{"compound": "ScClI2", "space_group": "Cm", "method": "HSE06+D3(BJ)", "highest phonon frequency at q = 0 for the cell used in the calculation [cm⁻¹]": 436.3}
{"compound": "manganese monoselenide (MnSe)", "space_group": "I-4m2", "method": "HSE06", "highest phonon frequency at q = 0 for the cell used in the calculation [cm⁻¹]": 210.7, "highest spin magnetic moment among all atomic sites [μ_B]": 4.527}
{"compound": "CuCl3", "space_group": "C2/m", "system": "-3.6% uniaxial strain along [001]", "method": "MACE-MPA-0+D3(BJ) (machine-learned potential)", "highest phonon frequency at q = 0 for the cell used in the calculation [cm⁻¹]": 267.6, "strain-induced change in total energy [meV per atom]": 1.053, "uniaxial stress (tension positive) [GPa]": -0.437}
{"compound": "SnSi2Ge", "space_group": "Cm", "method": "PET-OMat-S (machine-learned potential)", "highest phonon frequency at q = 0 for the cell used in the calculation [cm⁻¹]": 444.5, "mixing enthalpy with respect to Cm SnSi3 and Cm SnGe3 [meV per atom]": 14.23}